Simulation summary

At the r²SCAN level, Ta3MoC4 (Pm-3m) shows a net magnetic moment μ of 0.00 Bohr magnetons per atom.
At the r2SCAN+rVV10 level, YbIn2Se4 (Cccm, #66) shows a net magnetic moment μ of 0.00 Bohr magnetons per atom.
At the PBE level, Dy2SiTe (R-3m, #166) (remark: 4f moments left out) shows a net magnetic moment μ of 0.00 Bohr magnetons per atom.
At the r2SCAN+U level, MnCrGeO6 (Amm2) shows a net magnetic moment μ of 0.22 Bohr magnetons per atom.
At the r2SCAN+rVV10 level, Fr2CsScBr6 (Fm-3m, #225) shows a net magnetic moment μ of 0.00 Bohr magnetons per atom.
At the r²SCAN level, LiBa2NCl2 (R3m, #160) shows a net magnetic moment μ of 0.00 Bohr magnetons per atom.
At the r2SCAN+U level, FeMo2O7 (P-1, #2) shows a net magnetic moment μ of 0.00 Bohr magnetons per atom.
According to r2SCAN+U, Ni12Fe7O24 (C2/m) (remark: the magnetic order is undecided) has a net magnetic moment μ of 0.31 Bohr magnetons per atom.